Computed values

InAlN2 in P3m1
functional: LDA
CBM effective mass: 0.14 m_e

Ti<sub>3</sub>La<sub>2</sub>Na<sub>2</sub>O<sub>10</sub> in I4/mmm, tetragonal, at 2 gigapascals
functional: WC
CBM effective mass: 0.57 m_e

Bi2ScAlO6 in P-6m2
functional: AM05
CBM effective mass: 0.29 m_e

Al<sub>3</sub>PAs<sub>2</sub> in P3m1, trigonal
functional: PW91
CBM effective mass: 0.33 m_e

Mg<sub>2</sub>SrP<sub>2</sub> in P-3m1, trigonal
functional: PBE+D3(BJ)
CBM effective mass: 0.38 m_e

MgSn2ZnO4 in P4mm
functional: LDA
CBM effective mass: 0.37 m_e

ordered Sn<sub>0.125</sub>Si<sub>0.875</sub> in I-42m, tetragonal
functional: r2SCAN+rVV10
CBM effective mass: 0.26 m_e

Ta2O5 in Cm
functional: r2SCAN
CBM effective mass: 2.32 m_e

ordered Hf<sub>0.25</sub>Zr<sub>0.25</sub>Ti<sub>0.5</sub>O<sub>2</sub> in Pm, monoclinic
functional: PBEsol
CBM effective mass: 1.60 m_e

MoSeTe in P63mc, at 2 GPa
functional: MS2
CBM effective mass: 0.49 m_e

GeSi<sub>2</sub> in Cm, monoclinic
functional: GFN1-xTB (tight binding)
remark: doubtful: the gap is so narrow that the bands may be inverted
CBM effective mass: 0.31 m_e

AlBN2 in Pmm2
functional: r2SCAN+D3(BJ)
CBM effective mass: 0.47 m_e

AlBNAs in P-6m2, hexagonal
functional: r2SCAN+D3(BJ)
CBM effective mass: 0.19 m_e

delafossite TaAgN<sub>2</sub>, (0001)-plane biaxial strain: +1%
functional: PBE
CBM effective mass: 0.36 m_e

ordered Sn<sub>0.5</sub>Ge<sub>0.25</sub>Si<sub>0.25</sub>O<sub>2</sub> in C2, monoclinic
functional: PBEsol
CBM effective mass: 0.46 m_e

calcite LuBO<sub>3</sub>, (0001)-plane biaxial strain: -1%
functional: PBE+D3(BJ)
CBM effective mass: 0.48 m_e